| Formula | Space group | Case | Functional | Remark | Result |
|---|---|---|---|---|---|
| Si(001)-2×1, otherwise covered with H, at −3.0% in-plane strain | - | reaction Cl* + H* → HCl(g) (recombinative desorption) with one atom from each of two neighbouring top atoms that aren't dimerised (SiH-Cl and SiH-H), A = 2.22 nm² per surface cell | transition-state theory on RPBE//r2SCAN+rVV10 | r2SCAN+rVV10 missed its lab check on barriers; a lower path may exist | log10 of the rate constant of crossing the barrier in s⁻¹ (400 °C) -0.8; log10 of the rate constant of crossing the barrier in s⁻¹ (600 °C) 2.4; log10 of the rate constant of crossing the barrier in s⁻¹ (800 °C) 4.3; log10 of the rate constant of crossing the barrier in s⁻¹ (1000 °C) 5.7 |
| solid Zr(C8H13O3)4 (C8H13O3 has SMILES CC([O-])=CC(=O)OC(C)(C)C) | - | molecular solid, I41/a, 2 f.u. per primitive cell | r2SCAN-D4//rev-vdW-DF2 | the same calculation in rev-vdW-DF2 missed its lab check on differences between like compounds; melting and decomposition are ignored; this method overstates metal-organics' vapor pressures, on average over tenfold; a very soft mode may overstate the entropy and pressure | log10 of the vapor pressure in Pa (25 °C) -8.1; log10 of the vapor pressure in Pa (200 °C) 3.0; log10 of the vapor pressure in Pa (250 °C) 4.8; log10 of the vapor pressure in Pa (300 °C) 6.2; sublimation temperature at a vapor pressure of 1 Torr 452 K |
| GaF3(01-12) (6-fold coordinated site) | - | reaction Ga* + 3 F* + 2 Al(CH3)3(g) → Ga vacancy + GaF(CH3)2(g) + 2 AlF(CH3)2(g) at a top Ga atom (originally bonded to 6 F), surface area of 2.01 nm² per cell | r2SCAN+rVV10 | this method missed its lab check on which materials etch | overall reaction energy per atom removed 1.95 eV |
| ZrO2 | Pca21 | interstitial Ar | r2SCAN | the guest may have taken a host atom's site | Bader charge of the Ar atom (defect charge +3) -0.03 e; Bader charge of the Ar atom (defect charge +2) -0.03 e |
| insertion SiHCl3(g) + SiCl2(g) → SiHCl2SiCl3(g) | - | - | transition-state theory with Eckart tunneling on PW6B95-D3(BJ)//ωB97X-D3(BJ) | the same calculation in ωB97M-V missed its lab check on rates; may be far slower at low pressure | log10 of the rate constant in cm³ molecule⁻¹ s⁻¹ (100 °C, high-pressure limit) -20.7; log10 of the rate constant in cm³ molecule⁻¹ s⁻¹ (200 °C, high-pressure limit) -19.5; log10 of the rate constant in cm³ molecule⁻¹ s⁻¹ (300 °C, high-pressure limit) -18.7; log10 of the rate constant in cm³ molecule⁻¹ s⁻¹ (400 °C, high-pressure limit) -18.1 |
| hydroxylated α-Al2O3(0001), with 5.1 terminal OH and 5.1 bridging OH per nm² | - | reaction O-H* + HfCl4 → O-HfCl3* + HCl (first ligand exchange), in-plane supercell area of 1.37 nm² | transition-state theory on r2SCAN+rVV10 | this method missed its lab check on barriers; a higher saddle may lie on the way; other bonds change too | log10 of the rate constant of crossing the barrier in s⁻¹ (from the adsorbed state, 100 °C) -6.1; log10 of the rate constant of crossing the barrier in s⁻¹ (from the adsorbed state, 200 °C) -2.2; log10 of the rate constant of crossing the barrier in s⁻¹ (from the adsorbed state, 300 °C) 0.3; log10 of the rate constant of crossing the barrier in s⁻¹ (from the adsorbed state, 400 °C) 2.0 |
| Si–C cleavage reaction of Si(OH)2F-CH2SiH3 (a cluster modeling SiC or SiCO) with HF in water | - | etchant conc. 1 M, 3 added explicit waters, 2nd alternate to the lowest path located, associative type | ωB97M-V/SMD//B3LYP-D4 | this method missed its lab check | Gibbs energy barrier at 25 °C (largest rise from the reactants or any minimum reached first) 153.9 kJ/mol |
| MoBr(a) → Mo(a) + Br(a) dissociation step on the Si-terminated Mo5Si3(110) facet | - | - | optB88-vdW//rev-vdW-DF2 | this method puts whole depositions too far uphill | reaction energy (each species adsorbed separately) 0.50 eV |